Computed values

Within DFT-HSE06, Pb2CoWO6 (Fm-3m) is found to have a largest spin moment on one atom of 2.737 μB. Within N12, MgAg2MnO4 (P2/m) (-1.5% biaxial strain in the (001) plane) is found to have a largest spin moment on one atom of 2.633 μB, an energy relative to the unstrained cell of 4.808 meV/atom and a mean in-plane stress, positive in tension of -4.156 GPa. Within DFT-HSE06, trigonal VMo2TaSe8 (P3m1, no. 156) (-1.5% [11-20] uniaxial strain) is found to have a largest spin moment on one atom of 1.289 μB. Cs2FeBrF6 (I4/mmm) (-1.2% uniaxial strain along [110]) was studied in DFT-r2SCAN, where its largest spin moment on one atom equals 4.217 μB, its energy relative to the unstrained cell equals 0.636 meV/atom and its uniaxial stress, positive in tension equals -0.570 GPa. tetragonal Pu3Sn (P4mm, no. 99) (+1.5% biaxial strain parallel to (100)) was studied in HSE03 (remark: doubtful: the result may have an error that comes from the set-up or the analysis), where its largest spin moment on one atom equals 5.239 μB. VOF2 (Imm2) (spins 90° spiral) was studied in DFT (LDA), where its largest spin moment on one atom equals 0.996 μB and its energy relative to the parallel start equals -0.507 meV per V atom. Within optB88-vdW, triclinic C8H28F6N2O4V2 (P-1, no. 2) is found to have a largest spin moment on one atom of 0.991 μB. Within DFT-r2SCAN, tetragonal C4H12Cl2CoN20 (P4nc, no. 104) is found to have a largest spin moment on one atom of 0.905 μB. Within DFT-r2SCAN, Rb2TlTb3S6 (C2/m) (at 0.5 GPa) is found to have a largest spin moment on one atom of 5.809 μB. rhombohedral CoIn2TiO6 (R3, no. 146) (+1.5% biaxial strain parallel to (0001)) was studied in DFT-HSE06, where its largest spin moment on one atom equals 2.711 μB. Within DFT-PBE, monoclinic Mn2RhCoAs2 (Pm, no. 6) is found to have a largest spin moment on one atom of 3.420 μB. tetragonal Li3PuO4 (I4/mmm, no. 139) was studied in DFT-r2SCAN, where its largest spin moment on one atom equals 3.400 μB.